{"compound": "VCr3", "space_group": "P4/mmm", "system": "neutral v_{Cr} center (next to 8 Cr), calculated in a cell of 32 atoms", "method": "SG4", "density of states within about 0.4 eV of the Fermi energy [states/eV per atom]": 0.816}